Computed values

r²SCAN+rVV10 run on Si(100)-(2×1), with one F on each dimer atom, etch step (*Si)2SnF2 + HF(g) → (*Si)SnF3 + *SiH (HF breaking the Sn-Si back bond; once the site has reacted with 1 F2; Sn in place of the reacting Si atom), 1.18 nm² cell (remark: not checked against measurements) finished: reactant adsorption energy (negative if bound) = -0.47 eV, energy change on forming the product from the separated reactants = -0.19 eV
HSE06-D3(BJ)//r²SCAN+rVV10 run on α-cristobalite SiO2(101) with 4.9 single silanols per nm², reaction O-MoOCl3* + H2O → O-MoCl3(OH)2* (addition across a double bond; following O-H* + MoOCl4 → O-MoOCl3* + HCl; the grafted Mo is bonded to one O of the surface), 1.63 nm² cell (remark: not checked against measurements) finished: adsorption energy before reaction (negative if bound) = -0.85 eV, E(product) − E(separated reactants) = 0.40 eV, reaction energy ΔE, separated reactants → product, at the most favorable site found = 0.26 eV